First-principles data

| Formula | Symmetry | System | Method | Static relative permittivity supplied to AMSET | Effective polar optical phonon energy [meV] |
|---|---|---|---|---|---|
| rocksalt PbS | - | temperature: 300, bands: hse06, carriers: holes, doping: 19 | phonons at Γ and the response to a field (r²SCAN+rVV10) | 193.7 | 28 |
| rhombohedral ordered Sn0.2Ge0.8Te | R3m | temperature: 600, bands: hse06, carriers: holes, doping: 19 | phonons at Γ and the response to a field (r²SCAN+rVV10) | 109.1 | 18 |